r²SCAN on r²SCAN+rVV10 geometries gives the reaction Si-O + HCl → Si-Cl + H-O of one molecule with one Si-O bond in Si32P4O74 model of phosphosilicate glass with one phosphorus atom per eight silicon atoms (attack at the Si of one SiO4 unit, 1.61 Å bond taken as typical, leaving O shared by 2 Si with a bridging angle of 158°) (remark: barely checked against measurements; the glass is a bond-switching model; probably about 0.2 eV too low, to judge by coupled cluster on molecules) a transition-state energy relative to the gas-phase molecule and pristine glass of 2.14 eV and an E_act with respect to the molecule's most favorable state next to the bond of 2.19 eV.
PBE0-D3(BJ) on r²SCAN+rVV10 geometries predicts that the reaction Si-O + H2 → Si-H + H-O of one molecule with one Si-O bond in amorphous phase of SiO2 (minimum over the sampled bonds of this type) (remark: barely checked against measurements; a learned potential made the glass; probably about 0.2 eV too low, to judge by coupled cluster on molecules) has a transition-state energy relative to the gas-phase molecule and pristine glass of 1.93 eV.
optB88-vdW//r²SCAN+rVV10 gives the reaction SiH3(NiPr2) → SiH2(NiPr2)* + H* (SiH3(NiPr2) = (diisopropylamino)silane) at a full inhibitor layer of (dimethylamino)trimethylsilane (bound by SiMe3(NMe2) → SiC5H14N* + ½ H2; 2.0 per nm²), less one molecule per cell, on W(110) (clean surface) (1.48 nm² surface unit cell) (remark: not checked against measurements) a ΔE‡ relative to the separated reactants of -3.06 eV, an energy barrier with respect to the adsorbed state of 0.03 eV and an E(adsorbed products) − E(separated reactants) of -3.45 eV.
HSE06-D3(BJ)//r²SCAN+rVV10 predicts that the reaction [C5H7O2]* + WCl5 → Cl* + [C5H7O2]WCl4 at a full inhibitor layer of acetylacetone (enol) (bound by Hacac + NH2* → C5H7O2* + NH3; 3.4 per nm²), less one molecule per cell, on amorphous Si3N4 with 4.3 NH2 and 4.3 NH per 100 Å² of surface (1.16 nm² surface unit cell) (remark: not checked against measurements; its edge-sharing tetrahedra may be unusually reactive; one patch of a glass that a learned potential made; the slab has a lower form) has a ΔE‡ relative to the separated reactants of 1.99 eV, an energy barrier with respect to the adsorbed state of 3.64 eV, an E(adsorbed products) − E(separated reactants) of -0.37 eV and a ΔE_rxn (separated reactants → separated products) of -0.82 eV.
HSE06-D3(BJ)//r²SCAN+rVV10 gives the reaction MoCl5 → MoCl4* + Cl* at a full inhibitor layer of 3-hexyne (bound by hexyne + H* → C6H11*; 2.7 per nm²) on amorphous TiO2 with 4.1×10¹⁴ OH/cm² (1.46 nm² surface unit cell) (remark: not checked against measurements; from a constrained structure, not a true saddle; its electronic state is in doubt; one patch of a glass that a learned potential made) a ΔE‡ relative to the separated reactants of -0.09 eV, an energy barrier with respect to the adsorbed state of 1.21 eV and a ΔETS = ETS(with inhibitor) − ETS(without inhibitor), best site on each surface of 1.48 eV.
RPBE//r²SCAN+rVV10 gives the reaction Mo(PhEt)2 → C16H19Mo* + H* (by C-H scission, with the H going to the surface's N; Mo(PhEt)2 = bis(ethylbenzene)molybdenum) on bare TiN(100) (1.16 nm² cell) (remark: r2SCAN+rVV10 missed its lab check on barriers; a structure isn't fully relaxed; crowded by its periodic images) a ΔE‡ relative to the separated reactants of 2.04 eV.
PBE0-D3(BJ) on r²SCAN+rVV10 geometries predicts that the reaction Si-CH3 + HF → Si-F + CH4 of one molecule with one Si-CH3 bond in organosilicate glass (SiCOH) with CH3/Si = 1 (Si22C22O33H66 model) (one site picked for a low-lying product, d(Si–C) = 1.85 Å, attacked Si bound to 3 O + 1 C, leaving C to 3 H + 1 Si, ∠Si–C–X = 110°, 110°, 113°) (remark: barely checked against measurements; the glass is a bond-switching model; probably about 0.2 eV too low, to judge by coupled cluster on molecules) has a transition-state energy relative to the gas-phase molecule and pristine glass of 1.73 eV and an E_act with respect to the molecule's most favorable state next to the bond of 1.93 eV.
r²SCAN+rVV10 gives the reaction HfCl4 → HfCl3* + Cl* at a full inhibitor layer of pyridine (bound by pyridine → C5H4N* + ½ H2; 4.7 per nm²) on Cu(111) (clean surface) (1.48 nm² surface unit cell) (remark: not checked against measurements; the inhibitors move aside, over an unknown barrier) a ΔE‡ relative to the separated reactants of 0.48 eV, an energy barrier with respect to the adsorbed state of 0.87 eV, a ΔETS = ETS(with inhibitor) − ETS(without inhibitor), best site on each surface of 1.59 eV and an E(adsorbed products) − E(separated reactants) of 0.29 eV.
r²SCAN+rVV10 gives the reaction Si-CH3 + HF → Si-F + CH4 of one molecule with one Si-CH3 bond in porous organosilicate glass (SiCOH) with two methyl groups to three Si (modelled as Si27C18O45H54) (at one 1.83 Å bond picked as typical, with the attacked Si bonded to 3 O and 1 C, and the leaving C to 3 H and 1 Si at angles of 110°, 110° and 112° to the bond) (remark: barely checked against measurements; the glass is a bond-switching model; probably about 0.2 eV too low, to judge by coupled cluster on molecules) a transition-state energy relative to the gas-phase molecule and pristine glass of 1.42 eV and an E_act with respect to the molecule's most favorable state next to the bond of 1.86 eV.
r²SCAN+rVV10 predicts that the reaction O-H* + MoO2Cl2 → O-MoOCl2(OH)* at a full inhibitor layer of aniline (bound by aniline + OH* → C6H6N* + H2O; 3.9 per nm²), less one molecule per cell, on amorphous Ta2O5 with 4.7×10¹⁴ OH/cm² (1.27 nm² surface unit cell) (remark: not checked against measurements; an unconfirmed saddle; one patch of a glass that a learned potential made; the slab has a lower form) has a ΔE‡ relative to the separated reactants of 0.29 eV, an energy barrier with respect to the adsorbed state of 0.95 eV and a ΔETS = ETS(with inhibitor) − ETS(without inhibitor), best site on each surface of 1.94 eV.
rev-vdW-DF2//r²SCAN+rVV10 gives the reaction Ru(EtCp)2 → C14H17Ru* + H* (by C-H scission; Ru(EtCp)2 = bis(ethylcyclopentadienyl)ruthenium) at a full inhibitor layer of methanesulfonic acid (bound by MeSO3H → CH3SO3* + ½ H2; 5.7 per nm²), less one molecule per cell, on bare Ru(0001) (1.57 nm² cell) (remark: not checked against measurements) a ΔE‡ relative to the separated reactants of 0.94 eV, an energy barrier with respect to the adsorbed state of 1.66 eV, a ΔETS = ETS(with inhibitor) − ETS(without inhibitor), best site on each surface of 2.78 eV and an E(adsorbed products) − E(separated reactants) of 0.91 eV.
r²SCAN+rVV10 gives the reaction Mo(C6H6)2 → Mo(C6H6)* + C6H6 at a full inhibitor layer of aniline (bound by aniline + OH* → C6H6N* + H2O; 4.5 per nm²) on amorphous Al2O3 with 7.2 OH per nm² (1.11 nm² cell) (remark: not checked against measurements; a structure isn't fully relaxed; a surface atom is drawn up, over an unknown barrier; from a constrained structure, not a true saddle; one patch of a glass that a learned potential made; the slab has a lower form) a ΔE‡ relative to the separated reactants of 9.08 eV, an energy barrier with respect to the adsorbed state of 9.67 eV and a ΔETS = ETS(with inhibitor) − ETS(without inhibitor), best site on each surface of 8.17 eV.
HSE06-D3(BJ)//r²SCAN+rVV10 predicts that the reaction O-H* + Ru(EtCp)2 → O-Ru(EtCp)* + EtCpH (Ru(EtCp)2 = bis(ethylcyclopentadienyl)ruthenium) at a full inhibitor layer of trimethoxy(propyl)silane (bound by Si(nPr)(OMe)3 + H* → SiC5H13O2* + CH4O; 2.3 per nm²) on hydroxylated monoclinic ZrO2(-111), with 4.5 bridging OH per nm² (1.33 nm² cell) (remark: not checked against measurements; from a constrained structure, not a true saddle) has a ΔE‡ relative to the separated reactants of 4.05 eV, an energy barrier with respect to the adsorbed state of 4.83 eV and a ΔETS = ETS(with inhibitor) − ETS(without inhibitor), best site on each surface of 3.27 eV.
r²SCAN+rVV10 gives the reaction Si-H + CH3OH → Si-OCH3 + H2 of one molecule with one Si-H bond in hydrogenated a-SiCN containing 39 atom % H (Si36N22C28H54 supercell) (minimum over the sampled bonds of this type) (remark: barely checked against measurements; the glass is a bond-switching model; probably about 0.2 eV too low, to judge by coupled cluster on molecules) a transition-state energy relative to the gas-phase molecule and pristine glass of 0.87 eV.
HSE06-D3(BJ)//r²SCAN+rVV10 predicts that the reaction O-H* + Hf(MeCp)2Me2 → O-Hf(MeCp)Me2* + MeCpH (Hf(MeCp)2Me2 = dimethylbis(methylcyclopentadienyl)hafnium) at a full inhibitor layer of bis(dimethylamino)dimethylsilane (bound by SiMe2(NMe2)2 + H* → SiC4H12N* + C2H7N; 1.7 per nm²), less one molecule per cell, on amorphous HfO2 with 6.7×10¹⁴ OH/cm² (1.19 nm² surface unit cell) (remark: not checked against measurements; an unconfirmed saddle; one patch of a glass that a learned potential made) has a ΔE‡ relative to the separated reactants of 0.95 eV, an energy barrier with respect to the adsorbed state of 2.56 eV and a ΔETS = ETS(with inhibitor) − ETS(without inhibitor), best site on each surface of 1.12 eV.
r²SCAN+rVV10 gives the reaction [C6H17N2Si]* + Mo(NtBu)2(NMe2)2 → NMe2* + [C6H17N2Si]Mo(NtBu)2(NMe2)* (Mo(NtBu)2(NMe2)2 = bis(tert-butylimido)bis(dimethylamido)molybdenum) at a full inhibitor layer of bis(dimethylamino)dimethylsilane (bound by SiMe2(NMe2)2 → SiC6H17N2* + ½ H2; 2.0 per nm²) on Mo(110) (clean surface) (1.54 nm² surface unit cell) (remark: not checked against measurements; a higher saddle may lie on the way; from a constrained structure, not a true saddle) a ΔE‡ relative to the separated reactants of 2.57 eV and an energy barrier with respect to the adsorbed state of 3.34 eV.
r²SCAN+rVV10 gives the reaction O-H* + MoCl5 → O-MoCl4* + HCl at a full inhibitor layer of (dimethylamino)trimethylsilane (bound by SiMe3(NMe2) + H* → SiC3H9* + C2H7N; 2.7 per nm²) on amorphous WO3 with 4.1 OH per nm² (a model of tungsten's native oxide) (1.46 nm² cell) (remark: not checked against measurements; from a constrained structure, not a true saddle; may be too low, as electrons probably enter the slab's coarsely sampled conduction band; one patch of a glass that a learned potential made; the true top may be higher) a ΔE‡ relative to the separated reactants of 2.00 eV, an energy barrier with respect to the adsorbed state of 2.48 eV and a ΔETS = ETS(with inhibitor) − ETS(without inhibitor), best site on each surface of 2.20 eV.
rev-vdW-DF2 on r²SCAN+rVV10 geometries gives the reaction In-O + H2O → In-OH + H-O of one molecule with one In-O bond in amorphous phase of InGaZnO4 (minimum over the sampled bonds of this type) (remark: barely checked against measurements; a learned potential made the glass; probably about 0.2 eV too low, to judge by coupled cluster on molecules; the search is unsure in glasses with a metal; the molecule may have easier ways to react; the attacked bond doesn't fully break) a transition-state energy relative to the gas-phase molecule and pristine glass of 0.09 eV.
PBE0-D3(BJ) on r²SCAN+rVV10 geometries predicts that the reaction Nb-O + H2O → Nb-OH + H-O of one molecule with one Nb-O bond in amorphous phase of Nb2O5 (avg. over 3 typical bond sites) (remark: barely checked against measurements; a learned potential made the glass; probably about 0.2 eV too low, to judge by coupled cluster on molecules; the search is unsure in glasses with a metal; at some sites the attacked bond doesn't fully break) has a transition-state energy relative to the gas-phase molecule and pristine glass of 0.74 eV.
r²SCAN+rVV10 predicts that the reaction Ru(acac)2(CO)2 → Ru(acac)2(CO)* + CO* (with further changes of bonds; Ru(acac)2(CO)2 = bis(acetylacetonato)dicarbonylruthenium) on bare C54-TiSi2(001) (1.57 nm² cell) (remark: this method missed its lab check on barriers; a lower path may exist; the slab has a lower form) has a ΔE‡ relative to the separated reactants of -2.11 eV.
rev-vdW-DF2 on r²SCAN+rVV10 geometries gives the reaction Si-O + H2O → Si-OH + H-O of one molecule with one Si-O bond in amorphous phase of Zn2SiO4 (at one 1.6 Å bond between the attacked Si (bonded to 4 O) and the leaving O (bonded to 1 Si and 1 Zn, bond angle 109°), selected for its low transition state) (remark: barely checked against measurements; a learned potential made the glass; other bonds change too; probably about 0.2 eV too low, to judge by coupled cluster on molecules; the search is unsure in glasses with a metal; the highest of 2 saddles) a transition-state energy relative to the gas-phase molecule and pristine glass of -0.02 eV.